* BaSiB2Se6 (#1): r²SCAN E(VB) − E(VB−1) 0.17 eV
* KLaSiS4 (P21/m): r2SCAN+rVV10 per-atom electron population of the occupied S(3p) states 4.8, band center ε_3p − E_VBM of occupied S states -1.86 eV
* ScPd6In (P4/mmm): r²SCAN E_form -0.68 eV per atom
* Sn2Te2Se (R-3m): r2SCAN+rVV10 E_form -0.30 eV per atom
* β′-AgZn (#221): r²SCAN average Bader volume per Ag atom 17.8 Å^3, average Bader volume per Zn atom 13.1 Å^3
* MgGa4O7 (C2/c): r²SCAN bulk modulus 127 GPa
* B19 TiPd (#51): r²SCAN TN 170 K, mean-field ordering temperature 393 K, Curie–Weiss temperature 392 K, magnon bandwidth W 513 meV
* Cs2YHg3F12 (#166): r²SCAN E_form -2.45 eV per atom
* BaAu2VSe4 (#23): r2SCAN+rVV10 calculated band gap Eg 0.00 eV
* BaMgAg2Ga (Imm2): r²SCAN average Bader volume per Ba atom 28.0 Å^3, average Bader volume per Mg atom 8.9 Å^3, average Bader volume per Ag atom 29.3 Å^3, average Bader volume per Ga atom 28.8 Å^3
* Bi2ZnCrO6 (#8): r2SCAN+U C11 173 GPa, C12 90.3 GPa, C13 66.8 GPa, C22 172 GPa, C23 71.9 GPa, C33 95.5 GPa
* HfZrNi (#69): r²SCAN Zr NQCC (absolute value) 45.1 MHz, frequency of the uppermost Zr NQR line 12.3 MHz, Ni-site Vzz -1.54 ×10²¹ V/m², electric field gradient asymmetry η at the nickel nucleus 0.56, Ni NQCC (absolute value) 6.04 MHz, frequency of the uppermost Ni NQR line 3.18 MHz